First-principles data

CO on P's site in free-standing monolayer phosphorene was studied in r2SCAN+rVV10 (remark: such values missed their lab check), where its acceptor ionization energy (0/-) equals 0.64 eV, its (0/-) level's depth below the conduction band minimum equals 0.39 eV and its ε(0/-1) − E_vac equals -4.56 eV.
The reaction [C2H3O2]* + Ti(NMe2)4 → NMe2* + [C2H3O2]Ti(NMe2)3 (Ti(NMe2)4 = tetrakis(dimethylamido)titanium) at a full inhibitor layer of acetic acid (bound by AcOH + OH* → C2H3O2* + H2O; 3.4 per nm²), less one molecule per cell, on a-SiO2 with an OH site density of 4.1 sites/nm² (1.45 nm² periodic slab model) was studied in optB88-vdW//r2SCAN+rVV10 (remark: not checked against measurements; an unconfirmed saddle; one patch of a glass that a learned potential made; the slab has a lower form), where its saddle-point energy relative to the isolated reactants equals -0.33 eV and its ΔE‡ (from the adsorbed state) equals 0.76 eV.
An O atom (bonded to 2 In and 2 Zn; to 2 In and 1 Zn without the defect; 2.89 Å from the defect) at an O vacancy (charge 0; the missing O was bonded to 1 In and 2 Ga; nearest metals Ga at 1.5 Å, In at 1.7 Å, Ga at 2.5 Å, Zn at 3.3 Å and In at 3.4 Å) in amorphous InGaZnO4 with a low mass density of 5.53 g cm⁻³ was studied in LAK on r2SCAN geometries (remark: such values missed their lab check; a learned potential made the glass), where its C_Q(¹⁷O) equals -2.62 MHz.
Within harmonic transition-state theory on r2SCAN+rVV10//rev-vdW-DF2, the reaction MoO2F2* + B* → MoO2F* + BF* on Mo(110) precovered with 23.2 B per nm² (1.12 nm² cell) (remark: the same calculation in rev-vdW-DF2 missed its lab check on clean surfaces' barriers; may be too fast, as any rise to the separated fragments isn't counted) is found to have a lg(k_f/s⁻¹) at 200 °C, site-normalised, unit coverages of 5.3, a lg(k_f/s⁻¹) at 300 °C, site-normalised, unit coverages of 6.5 and a lg(k_f/s⁻¹) at 400 °C, site-normalised, unit coverages of 7.4.
Within rev-vdW-DF2, SiF3I adsorbed on Si-terminated tetragonal WSi2(112) is found to have a ΔZPE of adsorption of 0.02 eV, an adsorbate net charge from Bader charge analysis of -0.04 e, an adsorbate-induced work function change, one adsorbate per 1.24 nm² of 0.09 eV and a highest harmonic wavenumber of the adsorbate of 942 1/cm.
The reaction C2H5* → H* + C2H4(g) (β-hydride elimination; the group's β H atom goes to the Si atom that bore the alkyl) at the two atoms of one dimer (Si-C2H5 and Si-H) on otherwise H-covered Si(001)-2×1 (2.36 nm² cell) was studied in RPBE//r2SCAN+rVV10 (remark: not checked against measurements), where its ΔE‡ equals 3.36 eV and its ΔE‡_rev (adsorbed products) equals 2.21 eV.
V(Hf) in monoclinic hafnium oxide in P2_1/c (net magnetization 1 μB (q = -3), 0 μB (q = -4)) was studied in DD-r2SCAN (remark: one charge is never the lowest (negative U); such values missed their lab check), where its Franck–Condon relaxation energy in charge state -3 after a vertical transition from charge state -4 equals 1.43 eV, its S (q = -3, from the q = -4 geometry) equals 42, its ħΩ (charge -3, -3/-4 configuration coordinate) equals 29 meV, its Franck–Condon relaxation energy in charge state -4 after a vertical transition from charge state -3 equals 1.69 eV, its S (q = -4, from the q = -3 geometry) equals 49 and its ħΩ (charge -4, -3/-4 configuration coordinate) equals 31 meV.
Within harmonic transition-state theory on optB88-vdW//rev-vdW-DF2, the reaction CH2CC* → CH2C* + C* on Ru(0001) (remark: the same calculation in rev-vdW-DF2 missed its lab check on barriers) is found to have a log10(k_f/s⁻¹) at 200 °C of 2.1, a log10(k_f/s⁻¹) at 300 °C of 4.0, a log10(k_f/s⁻¹) at 400 °C of 5.3 and a log10 of the reverse reaction rate per site in s⁻¹ at unit coverages and 300 °C of -0.7.